| Formula | Symmetry | Method | Remark | Result |
|---|---|---|---|---|
| AuCuBrI | P3m1 | PBE+D3(BJ) | - | volume 25.9 Å³/atom |
| LiNbS3 | R3c | PBEsol | doubtful: it includes the strain energy of another functional's geometry | E_f -0.96 eV per atom |